DFT results

BaCu3O4 [Cmmm], +2.4% shear strain between [100] and [001] by DFT (LDA) => mean distance to the closest neighbouring atom 2.002 Å, shortest bond length from Cu to its first coordination sphere 1.887 Å, first-shell Cu bond distance (max.) 1.926 Å
Ga2Al2NP3 [Pm], +3% shear strain between [010] and [001] by DFT-PBE => mean distance to the closest neighbouring atom 2.159 Å, shortest bond length from Al to its first coordination sphere 1.950 Å, first-shell Al bond distance (max.) 2.308 Å
tetragonal HfO2, uniaxially strained by +1.6% along [100], zero transverse strain by DFT (r2SCAN) => mean distance to the closest neighbouring atom 2.064 Å, shortest bond length from O to its first coordination sphere 2.059 Å, first-shell O bond distance (max.) 2.074 Å
HfRhGe [P-62m], +3% biaxial strain in the (10-10) plane, other dimensions held by DFT (r2SCAN) => mean distance to the closest neighbouring atom 2.639 Å, shortest bond length from Hf to its first coordination sphere 2.814 Å, first-shell Hf bond distance (max.) 3.476 Å
WMoS2Te2 [P-6m2], biaxially strained by +1.6% in the (0001) plane, cell otherwise fixed by rVV10 => mean distance to the closest neighbouring atom 2.624 Å, shortest bond length from W to its first coordination sphere 2.749 Å, first-shell W bond distance (max.) 2.749 Å
HfTaCSi [R3m], biaxially strained by +2.4% in the (0001) plane, cell otherwise fixed by DFT-PBE => mean distance to the closest neighbouring atom 2.382 Å, shortest bond length from C to its first coordination sphere 2.232 Å, first-shell C bond distance (max.) 2.290 Å
Cu3PSb [Pmm2], constrained to the Cu3PAs lattice by DFT-PBEsol => mean distance to the closest neighbouring atom 2.257 Å, average Sb-site bond length (6 nearest neighbors) 2.495 Å
KNbO3 [P4mm], -2.4% biaxial strain in the (001) plane, other dimensions held by DFT-PBE => mean distance to the closest neighbouring atom 2.071 Å, shortest bond length from Nb to its first coordination sphere 1.837 Å, first-shell Nb bond distance (max.) 1.965 Å
Mn3Co2Pt5 [P2/m], +2.25% shear strain between [001] and [010] by DFT-PBE => mean distance to the closest neighbouring atom 2.657 Å, shortest bond length from Pt to its first coordination sphere 2.653 Å, first-shell Pt bond distance (max.) 2.905 Å
HfNbSeSTe2, sheet by DFT-PBEsol => mean distance to the closest neighbouring atom 2.623 Å, thickness d from the bottommost to the topmost atom 3.841 Å, a-axis lattice constant 7.180 Å, length of lattice vector b 12.47 Å, average Nb-site bond length (6 nearest neighbors) 2.630 Å
hexagonal VSi2, biaxially strained by -4.5% in the (10-10) plane, cell otherwise fixed by DFT (r2SCAN) => mean distance to the closest neighbouring atom 2.374 Å, shortest bond length from V to its first coordination sphere 2.389 Å, first-shell V bond distance (max.) 2.656 Å
ZnSn3S4 [R-3m], constrained to the CdSn3S4 lattice by DFT-PBE => mean distance to the closest neighbouring atom 2.853 Å, average Zn-site bond length (6 nearest neighbors) 2.715 Å
In2GeSiO7 [Cm], +2.4% biaxial strain in the (001) plane, other dimensions held by DFT-PBEsol => mean distance to the closest neighbouring atom 1.781 Å, shortest bond length from O to its first coordination sphere 1.625 Å, first-shell O bond distance (max.) 1.773 Å
ZrMoN2 [R-3m], constrained to the TiMoN2 lattice by DFT-PBEsol => mean distance to the closest neighbouring atom 2.111 Å, average Zr-site bond length (6 nearest neighbors) 2.147 Å
ordered W0.25Mo0.75N [P-3m1], uniaxially strained by -2.25% along [0001], zero transverse strain by DFT (r2SCAN) => mean distance to the closest neighbouring atom 2.144 Å, shortest bond length from N to its first coordination sphere 2.123 Å, first-shell N bond distance (max.) 2.190 Å
In2SeS [P-6m2], -1.5% uniaxial strain along [11-20], other dimensions held by PBE+D3(BJ) => mean distance to the closest neighbouring atom 2.588 Å, shortest bond length from S to its first coordination sphere 2.543 Å, first-shell S bond distance (max.) 2.549 Å
AgO4I [I-42m], biaxially strained by +1% in the (001) plane, cell otherwise fixed by PBE+D3(BJ) => mean distance to the closest neighbouring atom 1.921 Å, shortest bond length from O to its first coordination sphere 1.811 Å, first-shell O bond distance (max.) 1.811 Å
WTeO6, sheet by DFT-PBEsol => mean distance to the closest neighbouring atom 1.846 Å, thickness d from the bottommost to the topmost atom 6.472 Å, a-axis lattice constant 3.764 Å, length of lattice vector b 3.765 Å, average Te-site bond length (5 nearest neighbors) 1.935 Å
HfGeSi2O8 [Immm], constrained to the HfSnSi2O8 lattice by DFT (r2SCAN) => mean distance to the closest neighbouring atom 1.869 Å, average Ge-site bond length (6 nearest neighbors) 1.962 Å
Ti2Te3 [P-31c], on the lattice of Cr2Te3 by DFT-PBEsol => mean distance to the closest neighbouring atom 2.740 Å, average first-shell bond length around the Ti site 2.777 Å
Y2In3N5 [R-3m], on the lattice of Y2Sc3N5 by DFT-PBEsol => mean distance to the closest neighbouring atom 2.311 Å, average In-site bond length (6 nearest neighbors) 2.308 Å
LaNbO4 [P-4m2], constrained to the LuNbO4 lattice by DFT-PBEsol => mean distance to the closest neighbouring atom 2.129 Å, average La-site bond length (4 nearest neighbors) 2.307 Å
CdI2, 2D form, biaxial in-plane strain ε = +2.25% by DFT-PBEsol => mean distance to the closest neighbouring atom 2.995 Å, thickness d from the bottommost to the topmost atom 3.325 Å, shortest bond length from Cd to its first coordination sphere 2.995 Å, first-shell Cd bond distance (max.) 2.995 Å
In4TeSeS2, 2D form, in-plane uniaxial ε = +2%, ⊥ shortest lattice translation, other dimensions kept constant by DFT (r2SCAN) => mean distance to the closest neighbouring atom 2.600 Å, thickness d from the bottommost to the topmost atom 5.540 Å, shortest bond length from Te to its first coordination sphere 2.816 Å, first-shell Te bond distance (max.) 2.836 Å